ordered Sr0.5Ca0.5ZrNSF (Pmm2) by HSE06 hybrid DFT → calculated direct gap E_g^dir 2.90 eV, bandgap calculated with spin–orbit coupling (SOC) 2.90 eV
Mo19O49 (P1) by r²SCAN+U → volume 17.7 Å3/atom
Pt2MnIn (I4/mmm) by r2SCAN meta-GGA → spin-spiral stabilization energy relative to the most stable collinear configuration 10.6 meV per magnetic atom, magnitude of the spin-spiral wave vector q 125 ° per nm, spin-spiral period length 2π/q 29 Å, deviation from collinearity of the nearest mutually rotated spins in the spin spiral 47 degrees
FeCuAl2 (P4/mmm), double counting: fixed, kelvin: 600 by r²SCAN+DMFT at 600 K with a fixed double counting, paramagnetic → PM-state E_gap (DMFT) 0.0 eV, DMFT quasiparticle mass enhancement m*/m_b 1.33, largest long-lived local moment of the paramagnet along a single axis from dynamical mean-field theory 0.17 Bohr magnetons